Computed values

1. Nd2FeCrO6 (P4/mmm): PBEsol density of states within about 0.2 eV of the Fermi energy 1.718 states/eV per atom, spin polarisation of the electronic states near the Fermi level 78.40 %, maximum site-projected spin moment 3.042 μB
2. tetragonal CoPd₄Zn (P4/mmm, #123), at 12 GPa: v2-sregTM density of states within about 0.2 eV of the Fermi energy 0.644 states/eV per atom, spin polarisation of the electronic states near the Fermi level -46.50 %, maximum site-projected spin moment 2.030 μB